DFT results

| Crystal | Symmetry | Case | Method | Remark | Result |
|---|---|---|---|---|---|
| elemental rhodium | Fm-3m, no. 225 | freestanding (110) thin film (t = 0.94 nm), 7 ML, T = 300 K, I ∥ [001] | PBEsol on rescaled r2SCAN geometries | not checked against measurements; functionals differ widely on its moments | conductance per unit width in the ballistic limit (Fermi energy shifted by -0.2 eV) 18.9 G₀/nm; conductance per unit width in the ballistic limit (Fermi energy shifted by -0.1 eV) 20.1 G₀/nm; conductance per unit width in the ballistic limit (Fermi energy shifted by +0.1 eV) 18.8 G₀/nm; conductance per unit width in the ballistic limit (Fermi energy shifted by +0.2 eV) 18.8 G₀/nm |
| nickel disilicide | Fm-3m, no. 225 | freestanding (100) thin film (t = 1.26 nm), 9 atomic layers thick, Si-terminated top and bottom, current in the [011] direction at 300 K | PBEsol on rescaled r2SCAN geometries | not checked against measurements | conductance per unit width in the ballistic limit (Fermi energy shifted by -0.2 eV) 11.5 G₀/nm; conductance per unit width in the ballistic limit (Fermi energy shifted by -0.1 eV) 11.7 G₀/nm; conductance per unit width in the ballistic limit (Fermi energy shifted by +0.1 eV) 12.1 G₀/nm; conductance per unit width in the ballistic limit (Fermi energy shifted by +0.2 eV) 12.1 G₀/nm |
| nickel monosilicide | Pnma, no. 62 | freestanding (010) thin film (t = 0.67 nm), 4 ML, T = 300 K, I ∥ [001] | RPBE on rescaled r2SCAN geometries | not checked against measurements | ballistic Landauer conductance per width 3.99 G₀/nm; ballistic Landauer conductance per cross-sectional area G/A 0.456 ×10¹⁵ S/m²; ballistic conductance per unit area relative to bulk 0.931; conductivity relative to bulk at the same constant relaxation time 0.583 |
| AlPt | P213, no. 198 | freestanding (111) thin film (t = 1.69 nm), asymmetric slab of 24 atomic layers, Pt-terminated top surface cut 0.87 Å above the next Al layer, T = 300 K, transport along [1-21] | PBEsol + non-self-consistent spin-orbit coupling on rescaled r2SCAN geometries | not checked against measurements | conductance per unit width in the ballistic limit (Fermi energy shifted by -0.2 eV) 4.15 G₀/nm; conductance per unit width in the ballistic limit (Fermi energy shifted by -0.1 eV) 4.43 G₀/nm; conductance per unit width in the ballistic limit (Fermi energy shifted by +0.1 eV) 3.94 G₀/nm; conductance per unit width in the ballistic limit (Fermi energy shifted by +0.2 eV) 3.30 G₀/nm |
| ruthenium monoaluminide | Pm-3m, no. 221 | freestanding (110) thin film (t = 2.32 nm), 11 ML, T = 300 K, I ∥ [1-10] | r²SCAN | not checked against measurements; magnetic here, unlike the bulk, perhaps spuriously; functionals differ widely on its moments | ballistic Landauer conductance per width 27.4 G₀/nm; ballistic Landauer conductance per cross-sectional area G/A 0.916 ×10¹⁵ S/m²; ballistic conductance per unit area relative to bulk 0.673; conductivity relative to bulk at the same constant relaxation time 0.562; majority-spin fraction of the ballistic conductance 47 % |
| AlIr | Pm-3m, no. 221 | freestanding (111) thin film (t = 1.12 nm), 13 atomic layers thick, Al-terminated top and bottom, current in the [10-1] direction at 300 K | PBEsol + non-self-consistent spin-orbit coupling on rescaled r2SCAN geometries | not checked against measurements | conductance per unit width in the ballistic limit (Fermi energy shifted by -0.2 eV) 8.15 G₀/nm; conductance per unit width in the ballistic limit (Fermi energy shifted by -0.1 eV) 7.60 G₀/nm; conductance per unit width in the ballistic limit (Fermi energy shifted by +0.1 eV) 7.31 G₀/nm; conductance per unit width in the ballistic limit (Fermi energy shifted by +0.2 eV) 6.50 G₀/nm |
| gold | Fm-3m, no. 225 | freestanding (111) thin film (t = 0.24 nm), thickness 1 ML, temperature 300 K, current direction [1-21] | RPBE on rescaled r2SCAN geometries | not checked against measurements | ballistic Landauer conductance per width 2.78 G₀/nm; ballistic Landauer conductance per cross-sectional area G/A 0.888 ×10¹⁵ S/m²; ballistic conductance per unit area relative to bulk 1.06; conductivity relative to bulk at the same constant relaxation time 1.28 |
| Cu | Fm-3m | free-standing 1.07 nm thick (100) film, 6 atomic layers, with 7.8 O atoms/nm² adsorbed in an ordered layer on the top face, 300 K, current along [001] | RPBE on rescaled r2SCAN geometries | not checked against measurements | conductance per unit width in the ballistic limit (Fermi energy shifted by -0.2 eV) 9.76 G₀/nm; conductance per unit width in the ballistic limit (Fermi energy shifted by -0.1 eV) 10.2 G₀/nm; conductance per unit width in the ballistic limit (Fermi energy shifted by +0.1 eV) 10.5 G₀/nm; conductance per unit width in the ballistic limit (Fermi energy shifted by +0.2 eV) 9.89 G₀/nm |